Calculated properties

## CH3C(CH3)O adsorbed on the Co(0001) surface
detailed balance with unit sticking on optB88-vdW//rev-vdW-DF2 results
remark: the same calculation in rev-vdW-DF2 missed its lab check on binding energies
lg(k_des/s⁻¹) at T = 200 °C: 8.8
lg(k_des/s⁻¹) at T = 300 °C: 10.5
lg(k_des/s⁻¹) at T = 400 °C: 11.6

## gas-phase dissociation SiCl2(NCMe)⁺ → SiCl2 + MeCN⁺, NCMe: acetonitrile
ωB97M-V//ωB97X-D3(BJ) results
remark: not checked against measurements
E_diss at 0 K: 4.79 eV

## Ca/Ti co-doped rocksalt AlN with 25% Ca and 25% Ti on the cation sites, 0 GPa, Al24Ca12Ti12N48 quasirandom supercell, single configuration
DFT (PBEsol) results
remark: the same calculation in r2SCAN+rVV10 missed its lab check
energy relative to the wurtzite-type (B4) structure: 92.8 meV per formula unit

## substitutional W on the Hf site in freestanding 1T-HfSe2 monolayer
HSE06 hybrid DFT results
most positive stable charge state: 1 e
minimum stable charge state: -1 e

## a-SiO2 on monolayer MoS2, O dangling bond (backed by one Si) (charge +1; 0.3 Å into the amorphous SiO2 from the interface; nearest its centre are O at 0.0 Å, S at 1.6 Å and Si at 1.7 Å) in a stack
PBEsol on HSE06+D3(BJ) geometries results
remark: atoms' shifts narrowly missed their lab check; one small model of the interface; atoms move off their sites
initial-state contribution to the defect-induced Mo 3d binding-energy shift of an atom 3.4 Å from the defect's center: 0.49 eV
initial-state contribution to the defect-induced S 2p binding-energy shift of an atom 3.5 Å from the defect's center: 0.51 eV
initial-state contribution to the defect-induced S 2p binding-energy shift of an atom 3.6 Å from the defect's center: 0.53 eV
defect-induced initial-state Mo 3d binding-energy shift averaged over 2 atoms 3.6 Å from the defect center: 0.53 eV
defect-induced initial-state S 2p binding-energy shift averaged over 2 atoms 3.7 Å from the defect center: 0.51 eV
initial-state contribution to the defect-induced Si 2p binding-energy shift of an atom 4.1 Å from the defect's center: 0.57 eV

## 4H-SiC in P63mc, vacancy of C next to a vacancy of Si, 4H polytype, charge -1, spin 1/2, on the quasi-cubic site of C and the quasi-cubic site of Si, about Cs symmetry, nucleus: Si with 4 C at 1.78 to 1.91 Å, 3.69 Å from the atom with the most spin, mean of 2 alike
PBEsol on HSE06 geometries results
remark: a mean over unlike nuclei or directions; the isotropic part lacks core polarization
²⁹Si isotropic hyperfine coupling constant: 5.17 MHz
silicon-29 dipolar hyperfine coupling constant (A∥ − A_iso)/2: -0.18 MHz

## monoclinic HfO2(010) between TiN(001) electrodes, Ti atom (bonded to 1 H at 1.92 Å and 5 N at 2.01 to 2.14 Å; bonded to the added H; in the electrode's outer plane) at H on O's site (1.8 Å into the monoclinic HfO2(010) from the electrode's outer plane) in a stack
r2SCAN ΔSCF results
remark: atoms' shifts narrowly missed their lab check; one small model of the interface; the stack has a lower, rebuilt form
XPS binding energy of Ti 2p3/2 with respect to the Fermi level, calibrated to a single experimental line: 454.88 eV
Ti 2p CLS vs. the average BE in the defect-free electrode interior: -0.22 eV

## pristine Mo(110), Mo(CO)6 adsorbed on a full inhibitor layer of trimethylamine (bound by NMe3 → C3H8N* + ½ H2; 3.3 per nm²), simulation cell cross-section 1.54 nm²
rev-vdW-DF2//r2SCAN+rVV10 results
remark: not checked against measurements; it binds more strongly between the inhibitors
adsorption energy for molecular (undissociated) adsorption, negative if favorable: -0.44 eV

## Cu in Fm-3m, free-standing 0.85 nm diameter [111] nanowire, 31 atoms per repeat
RPBE on rescaled r2SCAN geometries results
remark: this method missed its lab check on elements' work functions
work function Φ: 4.13 eV

## gas-phase silylation SiH(N(CH3)2)3 + SiH4 → CH3N(CH3)Si(N(CH3)2)(SiH3)N(CH3)CH3 + H2
transition-state theory with Eckart tunneling on ωB97M-V//ωB97X-D3(BJ) results
remark: not checked against measurements
log10 of the bimolecular rate constant in cm³/(molecule·s) at 100 °C (high-pressure limit): -53.6
log10 of the bimolecular rate constant in cm³/(molecule·s) at 200 °C (high-pressure limit): -45.4
log10 of the bimolecular rate constant in cm³/(molecule·s) at 300 °C (high-pressure limit): -39.9
log10 of the bimolecular rate constant in cm³/(molecule·s) at 400 °C (high-pressure limit): -35.9

## β-Si3N4(0001) with surface group densities of 6.0 nm⁻² (OH) and 6.0 nm⁻² (NH), HfI4 adsorbed, supercell area 1.50 nm², p_gas = 10 Pa
transition-state theory on optB88-vdW//r2SCAN+rVV10 results
remark: not checked against measurements; includes a surface proton's move; the slab has a lower form
base-10 logarithm of the equilibrium fractional coverage of the intact adsorbate at 250 °C, without reactions: -0.5

## elemental thallium in No. 229, cell and coordinates from the r²SCAN meta-GGA
PBEsol + Boltzmann transport with a constant mean free path results
remark: the same calculation in r2SCAN missed its lab check; the lattice has imaginary phonons at 295 K in one or more functionals
weak-field ordinary Hall coefficient at 295 K: -0.441 ×10⁻¹⁰ m³/C